First-principles data

Formula & Space group & System & Functional & Nearest-neighbor distance averaged over all atoms [Å] & Height difference between the highest and lowest nuclei in the film [Å] & Minimum atomic pair distance r_min [Å] \\
\hline
Y₄N₂STe₂ & C2/m, monoclinic & (010) surface plane, 7.9-Å-thick slab & HSE06 hybrid DFT & 2.388 & 6.533 & 2.069 \\